Computed values

Q: What does PET-OMAD-S (machine-learned potential) give for scandium hafnium phosphide (ScHfP) [P4/nmm]?
A: The incompressibility is 115 GPa.

Q: What does PET-MAD-S 1.6 (machine-learned potential) give for Cu$_2$Si$_2$PBi$_3$ [C2]?
A: The incompressibility is 54 GPa.

Task: estimate the EAM (force field) result for the Ta-Co-Cu compound Ta$_3$Co$_3$Cu$_4$ [P3m1].
Answer: incompressibility 144 GPa

Task: estimate the HSE06 result for cesium scandium chloride (Cs$_2$ScCl$_5$) [P4/mmm].
Answer: incompressibility 11 GPa